Simulation summary

Cu4Mg4AsP3 in P-43m | MACE-MPA-0 (machine-learned potential) | minimum optical phonon frequency ω<sub>min</sub> at the Γ point (imaginary modes negative): 84.98 cm^-1